Computed values

Within HSE06 on r²SCAN geometries, an In atom (bonded to 6 O; to 5 O without the defect; 2.77 Å from the defect) at interstitial H (charge +1; as a hydroxyl; nearest metals Ga at 2.5 Å, In at 2.7 Å, In at 2.8 Å, Ga at 3.1 Å and In at 3.1 Å) in am-InGaZnO4 (remark: such values missed their lab check, which had only other elements; a learned potential made the glass; the sign means little, as η is near 1) is found to have a ¹¹⁵In NQCC (C_Q) of 338 MHz.